Calculated properties

DFT (PBE) predicts that L10 AgAu [P4/mmm, No. 123] has an electronic density of states near the Fermi level (within about 0.4 eV) of 0.277 states/eV per atom, a Voigt–Reuss–Hill shear modulus of 27.38 GPa, a VRH-averaged elastic modulus E of 76.11 GPa and a mixing energy relative to Ag and Au in the Fm-3m structure of -61.71 meV atom⁻¹.
RPBE predicts that Co6Ge2MgSi4 [P3m1, No. 156] has an electronic density of states near the Fermi level (within about 0.4 eV) of 0.487 states/eV per atom.
DFT (PBE) gives a neutral native aluminum interstitial in ordered Ba0.5Ca0.5Al2 [Pmmm, No. 47] (24-site supercell) an electronic density of states near the Fermi level (within about 0.4 eV) of 0.530 states/eV per atom.
r2SCAN+rVV10 gives RhCu2Al2 [R3m] an electronic density of states near the Fermi level (within about 0.4 eV) of 0.443 states/eV per atom.